Relaxed structures from a DFT study of interstitial O near the interface of amorphous HfO2 on amorphous SiO2

They can include metastable forms and reference structures, such as a clean host or a free molecule. Learned potentials proposed many of the starting structures, and made any amorphous part.

A periodic cell (Hf40O151Si35, charge -1, net moment 1 μB), relaxed in r2SCAN:
226
Lattice="11 0 0 0 11 0 0 0 24.3671" pbc="T T T"
O 7.055 3.652 0.066
Si 8.031 2.34 0.167
Hf 8.002 7.385 0.157
Hf 3.263 10.757 0.266
O 1.147 3.307 0.582
O 0.826 8.634 0.577
O 7.067 1.209 0.883
Hf 4.316 7.588 0.933
O 9.341 2.795 1.044
Hf 10.55 4.664 1.156
O 6.23 8.064 1.245
O 8.671 5.756 1.314
Hf 10.781 10.249 1.315
O 1.517 0.27 1.367
O 9.025 8.698 1.473
Hf 7.355 10.131 1.544
O 3.51 9.327 1.836
O 3.94 0.893 1.868
O 9.127 0.207 2.035
Hf 2.22 2.18 2.1
O 0.513 5.985 2.323
O 4.159 3.342 2.394
O 3.326 6.736 2.451
Hf 5.66 1.957 2.602
O 7.4 2.961 2.883
O 5.876 10.86 2.875
Hf 7.746 4.96 2.997
O 0.268 1.791 3.072
O 0.179 9.154 3.053
Hf 9.296 1.972 3.163
O 9.756 4.195 3.2
O 5.821 5.477 3.347
Hf 1.587 7.65 3.276
O 1.791 3.775 3.352
O 7.653 9.332 3.414
Hf 3.686 10.518 3.498
Hf 3.799 5.006 3.557
Hf 9.36 8.335 3.635
O 2.592 1.146 3.977
O 8.185 6.687 4.011
Hf 0.276 5.097 4.352
O 2.756 8.849 4.396
O 8.286 0.699 4.464
O 5.444 1.774 4.564
O 2.146 6.085 4.615
O 10.902 7.147 4.581
Hf 6.697 10.308 4.891
Hf 1.133 2.131 5.046
O 4.708 10.295 5.146
O 7.433 4.476 5.216
O 9.918 2.509 5.275
O 3.85 4.003 5.304
Hf 6.556 6.403 5.389
O 6.178 8.355 5.356
O 4.528 6.391 5.535
O 0.25 0.334 5.595
O 9.294 8.973 5.568
O 1.213 4.012 5.789
O 9.999 5.329 6.01
Hf 4.172 8.451 6.086
Hf 4.483 2.315 6.23
Hf 9.221 0.565 6.265
Hf 8.76 3.781 6.488
O 2.476 1.818 6.633
Hf 2.725 5.303 6.571
Hf 9.877 7.296 6.628
O 7.368 10.788 6.756
O 2.924 9.899 6.915
O 7.84 6.763 6.956
Hf 1.005 10.204 7.027
O 0.612 8.247 7.206
O 4.942 0.726 7.393
O 8.413 1.984 7.413
O 3.13 7.143 7.449
O 5.897 3.066 7.513
O 1.107 5.637 7.844
O 5.039 8.917 7.843
O 10.121 10.561 7.832
O 0.095 2.953 8.048
O 3.338 3.878 8.006
Hf 6.727 1.079 8.349
O 8.748 4.538 8.342
O 5.574 5.958 8.382
O 1.601 0.286 8.641
Hf 1.902 2.332 8.646
Hf 3.791 10.605 8.679
O 9.745 6.919 8.765
Hf 1.669 7.404 8.901
Hf 7.735 6.3 9.023
Hf 5.117 4.121 9.137
Hf 10.704 4.618 9.063
Hf 4.763 7.671 9.38
O 3.067 8.888 9.493
O 8.196 0.153 9.591
O 6.852 7.981 9.594
O 5.701 10.761 9.618
O 3.58 1.551 9.658
O 0.44 8.853 9.848
Hf 10.193 10.561 9.823
O 6.252 2.474 10.023
O 3.213 6.378 10.07
O 6.749 4.939 10.242
O 1.219 3.564 10.335
O 0.664 6.053 10.262
Hf 7.13 9.709 10.672
O 0.004 1.029 10.816
O 9.515 3.808 10.763
O 4.007 3.945 10.907
O 9.167 9.215 10.925
Hf 10.382 7.534 10.984
O 8.637 6.499 11.102
O 5.106 8.675 11.249
Hf 7.57 3.445 11.316
Hf 4.365 1.926 11.48
Hf 2.349 5.224 11.501
Hf 10.831 2.655 11.846
O 4.154 0.026 11.953
O 1.005 7.119 12.318
O 7.25 10.786 12.303
O 8.741 2.024 12.41
Si 4.359 9.514 12.422
O 2.653 2.186 12.497
O 7.276 5.12 12.528
O 6.264 2.225 12.617
Si 8.162 6.588 12.74
O 7.224 7.938 12.768
O 0.788 4.367 12.888
Si 7.481 1.165 13.039
O 3.011 8.815 12.993
O 3.426 5.87 13.081
O 9.707 7.344 13.082
O 1.66 10.898 13.605
Si 1.866 1.485 13.739
O 0.355 2.048 13.715
Si 0.238 7.247 13.727
O 5.35 9.581 13.718
Si 6.4 8.434 14.102
Si 2.079 9.461 14.151
O 9.562 4.035 14.329
Si 0.169 4.427 14.422
Si 4.323 5.996 14.398
O 8 6.082 14.371
O 0.739 8.598 14.445
O 5.501 7.133 14.495
O 7.642 0.851 14.61
O 4.969 4.508 14.63
O 0.305 6.026 14.749
O 2.764 1.792 15.04
O 7.466 9.161 15.135
Si 8.432 4.785 15.239
O 2.914 9.588 15.517
Si 7.93 10.652 15.657
O 0.732 3.797 15.796
O 7.189 3.87 15.762
O 3.484 6.301 15.787
Si 5.57 3.854 15.981
O 9.48 10.796 16.156
O 4.981 2.365 16.274
Si 3.434 1.907 16.493
O 9.223 5.324 16.524
O 0.454 1.382 16.878
O 7.144 0.012 17.01
Si 3.376 9.954 16.999
Si 0.96 2.921 17.125
O 5.015 4.73 17.245
O 4.951 9.732 17.173
O 3.229 0.529 17.299
Si 4.154 6.114 17.253
Si 10.139 0.594 17.411
O 2.563 2.97 17.363
O 5.261 7.231 17.617
O 2.561 9.023 18.025
Si 6.203 10.226 18.029
O 9.229 1.754 18.141
Si 8.973 5.655 18.068
O 7.634 6.474 18.248
O 3.023 6.372 18.392
O 0.196 3.427 18.476
O 10.228 6.524 18.562
O 10.489 10.536 18.59
Si 6.426 7.379 18.714
O 6.906 8.917 18.674
O 8.748 4.273 18.861
Si 9.724 3.013 19.052
Si 2.655 7.81 19.088
O 5.938 0.227 19.267
O 1.234 7.652 19.784
Si 10.699 7.237 19.921
Si 9.91 10.194 20.069
O 5.96 6.935 20.202
O 3.74 8.274 20.215
O 9.861 8.59 20.233
O 8.422 10.781 20.237
Si 6.972 0.44 20.493
O 7.144 2.021 20.738
O 9.651 2.714 20.658
O 10.461 6.172 21.122
Si 4.761 7.449 21.174
O 10.883 10.879 21.172
Si 8.309 2.758 21.587
O 3.897 6.217 21.758
O 6.33 10.787 21.802
O 7.78 4.239 21.965
O 5.429 8.386 22.327
Si 0.385 0.298 22.642
O 0.925 1.846 22.637
O 1.004 7.53 22.589
O 5.197 4.179 22.699
Si 10.636 6.603 22.678
O 2.569 4.079 22.802
Si 3.866 5.084 22.931
O 8.515 1.979 23.01
Si 6.105 9.728 22.969
O 1.701 10.266 22.988
Si 6.699 4.592 23.138
O 9.404 7.493 23.166
Si 1.898 2.798 23.549
O 6.801 6.13 23.535
Si 1.603 8.646 23.549
O 10.786 5.36 23.696
O 3.186 8.562 23.85
O 7.452 9.403 23.825
O 10.377 10.934 23.818
O 5.14 10.404 24.074
O 3.011 1.802 24.168
O 3.947 5.866 24.334

A periodic cell (Hf40O151Si35), relaxed in r2SCAN:
226
Lattice="11 0 0 0 11 0 0 0 24.3671" pbc="T T T"
O 7.024 3.652 0.023
Si 8.029 2.363 0.123
Hf 7.981 7.388 0.131
Hf 3.235 10.757 0.258
O 1.124 3.317 0.584
O 0.804 8.632 0.551
O 7.077 1.225 0.86
Hf 4.302 7.592 0.926
O 9.325 2.823 1.023
Hf 10.544 4.692 1.138
O 6.215 8.064 1.24
O 8.656 5.765 1.304
Hf 10.771 10.243 1.282
O 1.5 0.277 1.379
O 9.023 8.7 1.462
Hf 7.361 10.139 1.53
O 3.47 9.323 1.844
O 3.923 0.898 1.865
O 9.132 0.22 2.023
Hf 2.211 2.19 2.086
O 0.507 6.004 2.335
O 4.165 3.351 2.389
Hf 5.666 1.957 2.549
O 3.341 6.734 2.471
O 5.872 10.857 2.848
O 7.394 2.978 2.872
Hf 7.754 4.971 2.984
O 0.187 9.155 3.034
O 0.27 1.82 3.077
Hf 9.291 1.988 3.138
O 9.753 4.212 3.199
Hf 1.607 7.67 3.278
O 1.801 3.79 3.362
O 5.828 5.487 3.388
O 7.661 9.342 3.406
Hf 3.684 10.528 3.491
Hf 3.799 4.997 3.563
Hf 9.368 8.346 3.614
O 2.617 1.177 4.003
O 8.202 6.694 4.005
O 8.297 0.715 4.448
Hf 0.269 5.12 4.351
O 2.761 8.86 4.422
O 5.473 1.756 4.519
O 2.152 6.096 4.63
O 10.914 7.17 4.597
Hf 6.703 10.33 4.866
Hf 1.126 2.162 5.03
O 4.711 10.313 5.144
O 7.448 4.489 5.246
O 9.913 2.537 5.286
O 3.841 4 5.333
Hf 6.561 6.415 5.364
O 6.184 8.374 5.356
O 0.257 0.359 5.585
O 4.544 6.4 5.586
O 9.302 9.002 5.554
O 1.2 4.032 5.799
O 10.007 5.36 6.041
Hf 4.454 2.244 6.15
Hf 4.195 8.471 6.106
Hf 9.229 0.597 6.246
Hf 8.775 3.818 6.514
Hf 2.714 5.323 6.567
Hf 9.906 7.346 6.607
O 2.442 1.832 6.657
O 7.373 10.816 6.737
O 2.946 9.903 6.949
O 7.849 6.792 6.959
Hf 1.035 10.261 7.03
O 0.637 8.3 7.213
O 4.925 0.701 7.383
O 8.4 2.017 7.399
O 5.781 3.043 7.473
O 3.18 7.132 7.505
O 10.149 10.613 7.831
O 1.096 5.679 7.854
O 5.063 8.916 7.877
O 0.08 3.002 8.089
O 3.264 3.933 8.072
Hf 6.719 1.102 8.302
O 8.697 4.547 8.433
O 5.663 5.857 8.503
O 1.643 0.31 8.678
Hf 1.882 2.357 8.658
O 9.764 6.967 8.745
Hf 3.808 10.621 8.714
Hf 1.674 7.436 8.899
Hf 7.789 6.37 8.993
Hf 5.005 4.071 9.13
Hf 10.705 4.667 9.1
Hf 4.767 7.656 9.399
O 3.083 8.892 9.511
O 8.196 0.181 9.577
O 6.867 8.006 9.6
O 5.707 10.841 9.641
O 3.631 1.646 9.662
Hf 10.185 10.591 9.819
O 6.404 2.632 9.888
O 0.464 8.892 9.883
O 3.215 6.386 10.114
O 0.669 6.113 10.279
O 1.218 3.624 10.377
O 6.6 5.217 10.566
Hf 7.127 9.75 10.658
O 10.978 1.066 10.808
O 9.547 3.83 10.827
O 9.161 9.224 10.91
O 3.988 3.95 10.98
Hf 10.431 7.595 11.031
O 8.727 6.459 11.077
O 5.097 8.694 11.222
Hf 7.608 3.407 11.275
Hf 4.238 1.948 11.556
Hf 2.335 5.286 11.558
O 4.086 0.018 11.933
Hf 10.9 2.675 11.888
O 6.892 5.207 12.026
O 7.266 10.789 12.308
O 0.977 7.062 12.399
Si 4.319 9.506 12.395
O 2.466 2.121 12.46
O 8.688 2.083 12.452
O 6.213 2.205 12.536
Si 8.161 6.623 12.634
O 7.219 7.952 12.69
Si 7.435 1.178 13.045
O 0.765 4.355 13.008
O 2.976 8.792 12.958
O 3.422 5.889 13.142
O 9.67 7.399 13.114
O 5.321 9.565 13.682
O 1.641 10.838 13.689
Si 1.785 1.427 13.785
O 0.276 1.979 13.761
Si 0.18 7.23 13.796
O 7.961 5.73 13.972
Si 6.404 8.441 14.042
Si 2.087 9.39 14.178
Si 4.376 5.992 14.427
O 5.589 7.098 14.443
O 0.73 8.567 14.492
O 7.572 0.867 14.615
Si 0.184 4.42 14.56
O 4.99 4.489 14.631
O 9.615 3.958 14.681
O 0.222 6.032 14.844
O 2.783 1.783 14.995
O 7.478 9.156 15.053
Si 8.368 4.826 15.245
O 2.982 9.438 15.508
Si 7.878 10.644 15.635
O 7.187 3.854 15.784
O 0.886 3.806 15.871
O 3.638 6.348 15.853
Si 5.574 3.793 15.977
O 9.419 10.775 16.147
O 5.03 2.278 16.178
Si 3.497 1.82 16.44
O 8.786 5.841 16.431
O 0.472 1.324 16.811
O 7.003 10.925 16.947
Si 3.387 9.828 17.005
Si 1.047 2.827 17.148
O 3.352 0.416 17.193
O 4.966 4.58 17.265
Si 4.348 6.085 17.294
O 4.91 9.455 17.341
Si 10.16 0.539 17.374
O 2.644 2.817 17.392
O 5.678 6.96 17.573
Si 9.011 5.729 18.024
O 2.46 9.018 18.041
O 9.258 1.669 18.135
Si 6.194 10.104 18.051
O 8.869 4.186 18.433
O 3.284 6.474 18.447
O 0.301 3.285 18.516
O 10.399 6.427 18.454
O 10.531 10.48 18.544
O 7.016 8.863 18.68
O 7.903 6.462 18.891
Si 6.577 7.321 18.858
Si 9.763 2.975 18.962
Si 2.696 7.838 19.123
O 5.952 0.131 19.272
O 1.309 7.499 19.805
Si 10.753 7.156 19.857
Si 9.946 10.141 20.022
O 9.942 8.534 20.147
O 8.454 10.721 20.22
O 5.863 6.989 20.264
O 3.699 8.398 20.284
Si 7.004 0.386 20.475
O 9.593 2.833 20.576
O 7.155 1.975 20.686
O 10.446 6.136 21.085
O 10.894 10.855 21.139
Si 4.687 7.517 21.23
Si 8.273 2.783 21.529
O 3.809 6.283 21.793
O 6.362 10.778 21.808
O 7.693 4.245 21.902
O 5.393 8.407 22.398
Si 0.372 0.298 22.612
O 0.902 1.85 22.622
Si 10.606 6.608 22.632
O 0.966 7.55 22.556
O 5.139 4.216 22.677
O 2.524 4.096 22.803
Si 3.809 5.114 22.931
O 8.523 2.026 22.963
Si 6.093 9.754 22.991
O 1.692 10.276 22.98
Si 6.649 4.603 23.104
O 9.362 7.486 23.117
Si 1.866 2.806 23.541
O 6.775 6.132 23.531
Si 1.582 8.649 23.523
O 10.769 5.388 23.685
O 3.163 8.573 23.849
O 7.443 9.419 23.842
O 10.364 10.937 23.792
O 5.127 10.445 24.088
O 2.976 1.812 24.177
O 3.908 5.87 24.351

A periodic cell (Hf40O151Si35), relaxed in r2SCAN:
226
Lattice="11 0 0 0 11 0 0 0 24.3671" pbc="T T T"
O 7.017 3.699 0.045
Hf 8.044 7.364 0.147
Si 7.974 2.383 0.165
Hf 3.322 10.781 0.196
O 1.2 3.266 0.539
O 0.818 8.749 0.59
O 7.008 1.277 0.919
Hf 4.339 7.619 0.875
O 9.294 2.81 1.053
Hf 10.594 4.612 1.135
O 1.653 0.286 1.248
O 6.254 8.022 1.205
O 9.046 8.72 1.4
Hf 10.824 10.434 1.388
O 8.716 5.836 1.479
Hf 7.26 10.1 1.473
O 3.989 0.918 1.843
O 3.458 9.301 1.85
O 8.997 0.157 1.968
Hf 2.234 2.121 2.046
O 0.649 5.88 2.258
O 3.453 6.73 2.449
O 4.157 3.403 2.491
Hf 5.649 1.976 2.669
O 0.146 1.378 2.876
O 5.834 10.813 2.913
O 7.371 3.034 2.957
O 0.201 9.163 3.004
Hf 9.228 1.893 3.091
O 9.815 4.126 3.209
Hf 7.905 4.985 3.201
Hf 1.63 7.651 3.181
O 7.538 9.145 3.293
O 1.491 3.46 3.377
Hf 9.339 8.299 3.403
Hf 3.728 10.475 3.473
Hf 4.024 5.11 3.648
O 5.991 5.53 3.61
O 2.541 1.025 3.894
Hf 0.385 5.001 4.299
O 8.356 6.68 4.326
O 8.173 0.606 4.353
O 10.93 7.118 4.386
O 2.759 8.772 4.429
O 2.202 5.982 4.543
O 5.354 1.713 4.602
Hf 6.672 10.116 4.832
Hf 1.116 1.978 4.971
O 10 2.321 5.147
O 4.683 10.2 5.196
O 3.868 3.89 5.276
O 9.279 9.107 5.305
O 7.652 4.434 5.433
O 6.154 8.188 5.429
O 4.505 6.282 5.574
O 0.296 0.16 5.672
Hf 6.562 6.243 5.686
O 1.265 3.884 5.79
O 10.184 5.307 6.002
Hf 9.216 0.336 6.06
Hf 4.119 8.387 6.101
Hf 9.837 7.31 6.206
Hf 4.441 2.213 6.306
Hf 2.735 5.165 6.537
O 2.421 1.652 6.59
Hf 9.1 3.622 6.56
O 7.308 10.646 6.684
O 8.394 1.833 7.139
O 8.062 6.803 7.066
O 0.444 8.053 7.139
Hf 0.848 10.082 7.222
O 3.017 7.083 7.29
O 2.804 9.775 7.299
O 4.897 0.578 7.504
O 5.934 2.894 7.552
O 9.819 10.331 7.76
O 3.439 3.688 7.88
O 5.084 8.74 7.879
O 0.004 3.039 7.987
O 1.252 5.479 8.014
O 5.847 5.789 8.089
Hf 6.784 0.974 8.194
Hf 1.834 2.26 8.484
O 8.809 4.255 8.466
O 0.923 0.457 8.697
Hf 1.679 7.382 8.788
Hf 4.027 10.364 8.919
Hf 7.812 6.041 8.959
Hf 5.143 3.979 9.164
Hf 10.833 4.615 9.233
O 9.818 6.493 9.25
Hf 4.952 7.412 9.351
O 3.353 1.314 9.469
O 3.609 5.746 9.531
O 6.107 10.472 9.547
O 8.441 1.106 9.645
O 3.193 8.498 9.598
O 0.443 8.918 9.596
Hf 10.119 10.793 9.729
O 6.968 7.63 9.8
O 5.965 2.211 10.027
O 6.879 4.622 10.168
O 1.355 3.506 10.289
O 1.08 6.22 10.51
Hf 7.97 2.902 10.57
O 9.102 9.282 10.683
O 3.959 3.708 10.938
O 9.82 3.703 10.894
O 4.005 6.247 10.881
Hf 10.416 7.653 10.894
Hf 7.082 9.41 10.964
O 10.838 0.887 11.162
O 5.171 8.503 11.252
O 3.85 10.661 11.258
Hf 4.177 1.738 11.364
Hf 2.494 5.041 11.614
Hf 0.238 2.608 11.902
O 8.925 6.643 11.854
Si 4.181 9.389 12.196
O 7.298 10.916 12.17
O 2.368 1.983 12.356
O 7.851 2.445 12.441
O 0.387 7.757 12.577
O 5.409 1.623 12.889
O 0.935 4.369 13.018
O 7.221 8.22 12.963
O 2.925 8.71 12.961
Si 6.965 1.219 13.054
O 3.276 5.814 13.279
Si 8.35 7.055 13.284
O 5.177 9.787 13.448
Si 1.854 1.453 13.842
O 0.321 1.917 13.794
O 2.004 10.877 13.94
O 7.662 5.855 14.118
Si 0.041 7.585 14.131
Si 6.127 8.679 14.139
O 9.433 7.785 14.255
Si 2.285 9.358 14.323
O 9.618 4.196 14.402
O 5.297 7.326 14.391
Si 0.214 4.583 14.508
Si 4.274 6.047 14.506
O 7.401 0.93 14.584
O 5.071 4.643 14.716
O 0.412 6.16 14.771
O 2.808 2.147 14.922
O 0.926 8.7 14.882
Si 8.347 4.842 15.192
O 7.035 9.377 15.287
O 3.343 9.278 15.54
Si 7.646 10.847 15.736
O 7.232 3.83 15.811
O 0.717 3.872 15.869
O 3.545 6.332 15.94
Si 5.617 3.893 16.048
O 9.2 10.887 16.229
O 4.984 2.417 16.279
Si 3.438 1.968 16.398
O 8.947 5.698 16.427
O 0.332 1.389 16.836
O 3.194 0.477 16.934
Si 3.389 9.893 17.026
O 6.819 0.266 17.054
Si 0.931 2.895 17.137
O 5.074 4.726 17.349
Si 4.344 6.185 17.343
Si 10.02 0.62 17.431
O 2.532 2.875 17.39
O 5.606 7.192 17.478
O 4.828 9.671 17.656
Si 9.013 5.755 18.031
O 2.39 9.096 18.013
O 9.164 1.765 18.222
Si 6.175 10.327 18.176
O 0.219 3.378 18.515
O 10.385 6.467 18.49
O 3.3 6.574 18.515
O 7.096 9.056 18.57
O 10.387 10.544 18.589
O 8.786 4.291 18.65
O 7.858 6.616 18.683
Si 6.578 7.53 18.724
Si 9.716 3.054 19.046
Si 2.663 7.947 19.132
O 5.929 0.218 19.483
O 1.28 7.607 19.82
Si 10.74 7.204 19.884
O 5.883 7.211 20.146
Si 9.885 10.17 20.09
O 9.894 8.558 20.191
O 3.648 8.514 20.306
O 8.403 10.736 20.405
Si 6.995 0.481 20.656
O 9.647 2.853 20.663
O 7.182 2.07 20.766
O 10.502 6.152 21.101
Si 4.699 7.615 21.16
O 10.874 10.87 21.176
Si 8.324 2.841 21.606
O 3.893 6.321 21.703
O 7.779 4.315 21.966
O 6.316 10.95 22.013
O 5.402 8.481 22.354
Si 0.405 0.333 22.625
O 0.971 1.872 22.57
O 5.181 4.256 22.635
O 1.02 7.514 22.65
Si 10.654 6.582 22.658
O 2.572 4.13 22.753
Si 3.852 5.164 22.856
O 1.712 10.293 22.947
O 8.512 2.042 23.023
Si 6.149 9.744 23.038
Si 6.674 4.642 23.119
O 9.409 7.457 23.128
Si 1.96 2.807 23.477
O 6.783 6.169 23.546
Si 1.582 8.697 23.559
O 10.755 5.332 23.691
O 3.184 8.641 23.834
O 7.531 9.369 23.792
O 10.437 0.046 23.859
O 3.104 1.806 24.049
O 3.916 5.93 24.27
O 5.29 10.293 24.316

A periodic cell (Hf40O151Si35, charge -2), relaxed in r2SCAN:
226
Lattice="11 0 0 0 11 0 0 0 24.3671" pbc="T T T"
O 7.05 3.632 0.095
Hf 7.995 7.367 0.149
Si 8.035 2.32 0.167
Hf 3.236 10.723 0.269
O 0.786 8.598 0.522
O 1.146 3.287 0.564
O 7.075 1.173 0.867
Hf 4.303 7.564 0.929
O 9.344 2.775 1.045
Hf 10.549 4.661 1.116
O 8.676 5.728 1.29
O 6.217 8.047 1.264
Hf 10.766 10.206 1.288
O 1.492 0.245 1.355
O 9.012 8.668 1.468
Hf 7.347 10.1 1.556
O 3.464 9.288 1.844
O 3.928 0.857 1.869
O 9.133 0.18 2.031
Hf 2.214 2.157 2.102
O 0.51 5.965 2.301
O 4.164 3.307 2.402
O 3.336 6.705 2.455
Hf 5.653 1.926 2.625
O 7.401 2.919 2.886
O 5.867 10.827 2.879
Hf 7.755 4.921 2.981
O 0.18 9.111 3.027
O 0.279 1.781 3.082
Hf 9.303 1.941 3.165
O 9.761 4.17 3.182
O 1.813 3.769 3.334
Hf 1.603 7.625 3.286
O 5.829 5.437 3.352
O 7.672 9.323 3.432
Hf 3.68 10.487 3.508
Hf 3.794 4.974 3.578
Hf 9.366 8.3 3.646
O 2.584 1.112 3.977
O 8.18 6.659 3.973
Hf 0.283 5.065 4.332
O 2.746 8.828 4.417
O 8.292 0.673 4.468
O 5.427 1.746 4.582
O 2.146 6.054 4.611
O 10.917 7.118 4.583
Hf 6.694 10.288 4.915
Hf 1.131 2.088 5.068
O 7.455 4.45 5.204
O 4.702 10.264 5.158
O 9.929 2.478 5.274
O 3.839 3.971 5.319
Hf 6.548 6.367 5.359
O 6.188 8.326 5.364
O 4.526 6.368 5.514
O 0.25 0.295 5.609
O 9.307 8.897 5.587
O 1.207 3.981 5.781
O 10.007 5.306 5.984
Hf 4.18 8.423 6.118
Hf 9.208 0.541 6.287
Hf 4.475 2.291 6.27
Hf 8.783 3.757 6.486
Hf 2.699 5.266 6.598
Hf 9.911 7.248 6.649
O 2.462 1.778 6.655
O 7.373 10.764 6.759
O 7.861 6.72 6.929
O 2.935 9.875 6.964
Hf 1.012 10.191 7.062
O 0.597 8.234 7.25
O 4.963 0.704 7.42
O 8.405 1.969 7.412
O 3.103 7.12 7.426
O 5.891 3.067 7.518
O 10.12 10.548 7.843
O 1.066 5.641 7.854
O 5.062 8.865 7.866
O 3.324 3.86 8.014
O 0.078 2.965 8.063
O 8.746 4.499 8.334
O 5.59 5.943 8.328
Hf 6.729 1.121 8.422
O 1.566 0.264 8.687
Hf 1.876 2.321 8.69
Hf 3.808 10.595 8.727
Hf 7.673 6.222 8.943
O 9.692 6.837 8.893
Hf 1.694 7.384 8.935
Hf 10.681 4.604 9.139
Hf 5.138 4.108 9.177
Hf 4.794 7.631 9.414
O 3.101 8.851 9.52
O 8.21 0.145 9.59
O 3.577 1.549 9.616
O 5.725 10.734 9.624
O 6.907 7.904 9.652
Hf 10.209 10.578 9.835
O 0.455 8.837 9.859
O 6.205 2.488 10.043
O 3.254 6.328 10.038
O 6.725 4.985 10.291
O 0.707 6.057 10.307
O 1.209 3.545 10.359
Hf 7.156 9.683 10.674
O 10.949 1.089 10.823
O 9.509 3.923 10.831
O 3.995 3.916 10.904
O 9.17 9.18 10.872
Hf 10.4 7.532 11.022
O 5.144 8.629 11.262
Hf 4.415 1.893 11.458
Hf 2.376 5.154 11.504
Hf 7.567 3.649 11.57
O 8.753 6.417 11.61
O 4.056 10.957 11.754
Hf 10.735 2.68 11.937
O 7.299 10.754 12.291
O 8.712 1.999 12.361
O 0.96 7.21 12.36
Si 4.349 9.518 12.364
O 6.183 2.103 12.595
O 2.803 2.22 12.591
O 7.249 8.173 12.834
O 0.887 4.388 12.923
Si 7.46 1.151 13.007
O 3.436 5.939 13.012
Si 8.427 7.088 13.048
O 3.066 8.783 13.028
O 7.441 4.416 13.288
O 9.825 7.964 13.261
O 1.803 10.912 13.572
O 0.4 1.981 13.683
O 5.31 9.718 13.679
Si 1.929 1.506 13.752
Si 0.307 7.459 13.806
Si 6.325 8.569 14.14
O 9.657 4.061 14.165
Si 2.239 9.524 14.207
Si 0.177 4.565 14.416
Si 4.289 6.067 14.358
O 8.177 6.373 14.447
O 5.475 7.211 14.433
O 7.622 0.891 14.592
O 4.848 4.562 14.628
O 0.956 8.656 14.636
O 0.24 6.16 14.721
Si 8.248 4.739 14.819
O 2.7 1.798 15.131
O 7.342 9.261 15.233
O 3.095 9.739 15.539
O 7.089 3.926 15.74
O 3.43 6.423 15.721
Si 7.879 10.747 15.695
O 0.767 3.902 15.764
Si 5.504 3.911 15.962
O 9.435 10.85 16.175
O 4.914 2.43 16.321
O 9.115 5.131 16.308
Si 3.379 1.97 16.568
O 0.391 1.479 16.861
O 7.114 0.144 17.054
Si 0.905 3.021 17.1
Si 3.386 10.049 17.074
O 4.931 4.814 17.211
Si 4.089 6.196 17.189
O 4.944 9.826 17.292
O 3.186 0.608 17.414
Si 10.11 0.657 17.418
O 2.497 3.041 17.413
O 5.17 7.335 17.562
Si 8.864 5.594 17.8
O 7.532 6.46 18.003
O 2.52 9.073 18.015
Si 6.24 10.281 18.075
O 9.189 1.779 18.179
O 2.948 6.407 18.324
O 0.113 3.531 18.432
O 10.083 6.497 18.42
Si 6.411 7.404 18.584
O 6.965 8.928 18.595
O 10.482 10.58 18.578
O 8.635 4.311 18.78
Si 9.649 3.1 19.016
Si 2.572 7.823 19.043
O 5.955 0.212 19.359
O 1.121 7.632 19.661
Si 10.581 7.195 19.777
Si 9.9 10.18 20.038
O 5.936 6.977 20.088
O 9.785 8.573 20.129
O 3.638 8.234 20.211
O 8.435 10.802 20.281
Si 6.996 0.469 20.559
O 9.628 2.826 20.636
O 7.149 2.056 20.763
O 10.4 6.17 21.035
Si 4.749 7.441 21.097
O 10.896 10.814 21.157
Si 8.313 2.815 21.591
O 3.952 6.18 21.725
O 6.363 10.849 21.89
O 7.761 4.279 22.003
O 5.426 8.406 22.234
O 0.973 7.515 22.524
Si 0.382 0.266 22.622
O 0.923 1.815 22.619
Si 10.603 6.581 22.596
O 5.183 4.138 22.737
O 2.566 4.051 22.779
Si 3.859 5.066 22.913
O 8.537 2.015 23.004
Si 6.092 9.707 22.965
O 1.699 10.239 22.974
O 9.364 7.448 23.121
Si 6.673 4.582 23.18
Si 1.897 2.77 23.533
Si 1.585 8.608 23.507
O 10.774 5.346 23.637
O 6.734 6.12 23.59
O 3.162 8.52 23.838
O 7.432 9.36 23.826
O 10.367 10.912 23.796
O 5.11 10.331 24.088
O 3.004 1.768 24.157
O 3.903 5.857 24.313
